Within r²SCAN, for the best-conducting or the mean polarisation, PdTe (space group No. 225) is found to have a lowest plasmon energy (best-conducting or mean polarization) of 16.22 eV.